DFT results

La3ZrSb5 (space group P6_3/mcm, No. 193), gap: HSE06 by an index that was given by hand (remark: with an index that was given by hand) -> mask's difference in best focus between two pitches 11.2 nm, thickness for an optical density of 3 at 193 nm 70 nm, contrast of the mask's dense lines 94.8 %, film's refractive index n at 193 nm 1.18, film's extinction coefficient k at 193 nm 1.60
AgRhTe4 (space group P2_1/c, No. 14), gap: HSE06 by Meep, on r²SCAN -> mask's difference in best focus between two pitches 8.2 nm, contrast of the mask's dense lines 94.8 %
CsAu4Bi4 (space group P42/nmc), gap: HSE06 by Meep, on r²SCAN -> mask's difference in best focus between two pitches 13.2 nm, contrast of the mask's dense lines 94.0 %
In6ReO12 (space group R-3, No. 148), gap: HSE06 by Meep, on r²SCAN with the gap of HSE06 -> mask's difference in best focus between two pitches 16.1 nm, contrast of the mask's dense lines 100 %